DFT results

Calculations on trigonal ordered Sn$_{0.25}$Ge$_{0.25}$Si$_{0.5}$O$_{2}$ in No. 143 with rSCAN (remark: doubtful: it includes the strain energy of another functional's geometry) yield a mixing energy relative to GeSiO$_{4}$ and SnSiO$_{4}$ in the P321 structure of -7.133 meV/atom.